{"formula": "tetragonal Mn3Co3Pt2", "sg": "P4mm", "case": "Au_{Pt} (next to 8 Co and 4 Mn), dopant: Au, 25%", "xc": "PBE", "remark": "not the ground state", "density of electronic states g(E) within roughly 0.4 eV on either side of the Fermi level [states/eV per atom]": 1.038, "electron spin polarization in an energy window around E_F [%]": -37.52, "total spin magnetic moment of the cell [μ_B]": 33.38, "largest local magnetic moment (spin contribution) [μ_B]": 3.560}
{"formula": "hexagonal ordered CdTe0.25Se0.75", "sg": "P63mc", "xc": "PBEsol", "cell volume per atom [Å3/atom]": 29.7}
{"formula": "fluorite-type CoSi2", "sg": "Fm-3m", "case": "Zn substituting for Co, 1 in 8", "xc": "LAK", "density of electronic states g(E) within roughly 0.4 eV on either side of the Fermi level [states/eV per atom]": 0.234}
{"formula": "monoclinic ordered Zn1.5Cd0.5SnO4", "sg": "Pm", "case": "neutral Va_{Zn} (site 1 of 3), 28-atom supercell, referenced to the pure elements", "xc": "r2SCAN", "remark": "doubtful: the cell isn't fully relaxed", "defect formation enthalpy ΔH_f [eV]": 5.30}
{"formula": "CdHgSSe", "sg": "P3m1", "xc": "PET-MAD-S 1.6 (machine-learned potential)", "cell volume per atom [Å3/atom]": 27.5}
{"formula": "HfO2", "sg": "Pbca", "case": "(001) surface, 15.1 Å film", "xc": "vdW-DF-cx", "CBM depth below vacuum [eV]": 3.83, "lab value": "HfO2 (phase not stated): electron affinity 2.5 eV"}
{"formula": "24H-CdI2", "sg": "P3m1", "case": "free-standing 2D crystal, 3-layer", "xc": "r2SCAN+D3(BJ)", "hole effective mass (harmonic mean over directions) [m_0]": 0.685}
{"formula": "GaAlNAs", "sg": "P3m1", "case": "P substituting for As, 1 in 9", "xc": "PBEsol", "lattice parameter a [Å]": 3.560, "unit-cell parameter c [Å]": 5.964, "average bond length at the dopant site (4 nearest neighbors) [Å]": 2.303, "change in average atomic volume [%]": -0.743}